DFT results

Formula & Symmetry & System & Theory & Surface energy [J/m2] \\
\hline
Fe2Ni & Cmcm, #63 & (001)-oriented surface, outermost layer Fe2Ni, subsurface Fe2Ni & r²SCAN & 2.46 \\
YCr4C4 & I4/m, #87 & (110)-oriented surface, outermost layer a half-occupied layer of Y, subsurface C & r²SCAN & 2.27 \\
V4O9 & Pnma, #62 & (100)-oriented surface, outermost layer O, subsurface V, O and O & r²SCAN & 0.37 \\
BiAlS3 & P21/c, #14 & (001)-oriented surface, outermost layer Bi, subsurface S and S & r2SCAN+rVV10 & 0.39 \\
Ni9AlB8 & Cmcm & (110) surface, ending in B over Ni3B2 & r²SCAN & 2.13 \\
Y2O2(SO4) (yttrium oxysulfate) & C2/c, #15 & (20-1)-oriented surface, outermost layer 2 O, subsurface O & r²SCAN & 0.80 \\
Ag2RuF8 & C2/m, #12 & (100)-oriented surface, outermost layer F, subsurface Ag & r²SCAN & 0.18 \\
CaPtAl & Pnma, #62 & (100)-oriented surface, outermost layer Ca, subsurface Al & r²SCAN & 1.14 \\